compound, space group, system, method, remark, result
an isolated pair of neutral Mg and W atoms, -, lowest electronic state found, scalar-relativistic r²SCAN, -, energy of the highest occupied orbital at an internuclear distance of 0.6 Å -5.22 eV; energy of the highest occupied orbital at an internuclear distance of 0.7 Å -4.71 eV; energy of the highest occupied orbital at an internuclear distance of 0.8 Å -4.12 eV; energy of the highest occupied orbital at an internuclear distance of 0.9 Å -3.59 eV; energy of the highest occupied orbital at an internuclear distance of 1 Å -3.51 eV; energy of the highest occupied orbital at an internuclear distance of 1.1 Å -3.02 eV
the gas-phase reaction TeH(NEt2) → TeH(NHEt) + C2H4, -, -, ωB97M(2)//PBE0-D3(BJ), not checked against measurements, "heat of reaction at 298 K (ΔH, negative if exothermic) 79.7 kJ/mol"
SiO2 on Si0.75Ge0.25(110) with the in-plane lattice parameter of the Si0.75Ge0.25 fixed to that of Si, -, "Si dangling bond (backed by three Si, a centre of the Pb family) near the interface, 0.9 Å into the Si0.75Ge0.25 from interface 1, total charge 0, reaction: Si• + H2 → Si-H + H", HISS, "one path at one site in one model; the released atom ends up bonded, not free; the products have a lower arrangement; the same calculation in HSE06 missed its lab check", reverse barrier 0.92 eV
w-AlN:Nd with Nd at 25% of cation sites, -, "σ = 0, monodomain, single SQS configuration, Al36Nd12N48", r2SCAN, not checked against measurements, stiffness coefficient C11 262 GPa; stiffness coefficient C12 119 GPa; stiffness coefficient C13 104 GPa; stiffness coefficient C33 274 GPa; stiffness coefficient C44 73 GPa
beta-Si3N4, P63/m, "Cr_{Si} defect, spin magnetic moments of 3 and 4 μB in charge states -1 and -2, respectively", HSE06, such values missed their lab check, full width at half maximum of the emission band at 0 K for electron capture at charge -1 0.56 eV; FWHM at 0 K of the luminescence from hole capture by a centre of charge -2 0.57 eV
amorphous phase of In-Ga-Zn-O with 2:1:3 cation stoichiometry, -, "O atom (bonded to 2 In and 2 Zn; 3.32 Å from the defect) at interstitial H (charge +1; as a hydroxyl; nearest metals In at 2.3 Å, Zn at 2.5 Å, In at 2.6 Å, Zn at 3.0 Å and In at 3.1 Å)", HSE06 on r²SCAN geometries, such values missed their lab check; a learned potential made the glass, ¹⁷O quadrupolar coupling constant C_Q -2.08 MHz
dissociative ionization of gaseous CF3OCH3 into CF3OCH2 + H⁺ + 2 e⁻ by electron impact, -, parent molecule: methyl trifluoromethyl ether, CCSD(T)//ωB97X-D3(BJ), -, reaction threshold energy from thermochemistry at 0 K 17.88 eV
Al3 Sc1, Pm-3m, "L12-ordered, fully relaxed [100] tensile test", r2SCAN, -, volume change at 1% tensile strain 0.7 %; volume change at 2.5% tensile strain 1.8 %; volume change at 5% tensile strain 3.6 %; volume change at 7.5% tensile strain 5.4 %; volume change at 10% tensile strain 7.2 %; volume change at 12.5% tensile strain 8.8 %